Calculated properties

According to r2SCAN-D4//ωB97X-D3(BJ), the gas-phase ion-pair formation e⁻ + 1-C6H12 → CH2CHCH2CH2⁺ (rearranged) + C2H5⁻ + e⁻ (parent molecule: 1-hexene) (remark: not checked against measurements) has a 0 K thermochemical threshold energy of 10.44 eV.
At the PBE0-D3(BJ)//ωB97X-D3(BJ) level, the gas-phase dissociative ionization e⁻ + CuH(acac) → CuH⁺ + acac + 2 e⁻ (acac: acetylacetonato) (remark: not checked against measurements) shows a 0 K thermochemical threshold energy of 11.99 eV.
At the B2GP-PLYP-D3(BJ)//ωB97X-D3(BJ) level, the gas-phase DEA channel SbO2(OH) + e⁻ → SbO2 + OH⁻ (remark: not checked against measurements) shows a 0 K thermochemical threshold energy of 1.16 eV.
According to PBE0-D3(BJ)//ωB97X-D3(BJ), the gas-phase ion-pair formation e⁻ + Si(CH2tBu)(OMe)3 → Si(OMe)3⁻ + CH2tBu⁺ (rearranged) + e⁻ (remark: not checked against measurements) has a 0 K thermochemical threshold energy of 8.96 eV.
At the r2SCAN-D4//ωB97X-D3(BJ) level, the gas-phase ion-pair formation e⁻ + GaCl2(NMe3) → GaCl2⁻ + NMe3⁺ + e⁻ (remark: not checked against measurements) shows a 0 K thermochemical threshold energy of 5.76 eV.
At the ωB97M-V//ωB97X-D3(BJ) level, the gas-phase ion-pair formation e⁻ + InO2 → InO⁺ (as loosely held pieces) + O⁻ + e⁻ (remark: not checked against measurements) shows a 0 K thermochemical threshold energy of 9.68 eV.
At the PBE0-D3(BJ)//ωB97X-D3(BJ) level, RhBr2⁻ formation by electron attachment to gas-phase RhClBr2 with loss of a neutral chlorine atom (remark: not checked against measurements; a ground state's spin is unsure) shows a 0 K thermochemical threshold energy of -1.16 eV.
According to r2SCAN-D4//ωB97X-D3(BJ), GeClBr2⁻ formation by electron attachment to gas-phase GeCl2Br2 with loss of a neutral chlorine atom (remark: not checked against measurements) has a 0 K thermochemical threshold energy of -0.13 eV.
According to r2SCAN-D4//ωB97X-D3(BJ), the gas-phase dissociative ionization e⁻ + TiCp2Me → TiCpMe⁺ + Cp + 2 e⁻ (remark: not checked against measurements) has a 0 K thermochemical threshold energy of 10.05 eV.
According to B2GP-PLYP-D3(BJ)//ωB97X-D3(BJ), NbCl4⁻ formation by electron attachment to gas-phase NbCl5 with loss of a neutral chlorine atom (remark: not checked against measurements) has a 0 K thermochemical threshold energy of 0.51 eV.
At the ωB97M-V//ωB97X-D3(BJ) level, the gas-phase ion-pair formation e⁻ + [GaH3]2 → GaH3⁺ (as loosely held pieces) + GaH3⁻ + e⁻ (remark: not checked against measurements) shows a 0 K thermochemical threshold energy of 10.97 eV.
According to B2GP-PLYP-D3(BJ)//ωB97X-D3(BJ), the gas-phase ion-pair formation e⁻ + MeOCH2CH2OMe → CH3OCH2CH2OCH2⁺ (rearranged) + H⁻ + e⁻ (parent molecule: 1,2-dimethoxyethane) (remark: not checked against measurements) has a 0 K thermochemical threshold energy of 9.66 eV.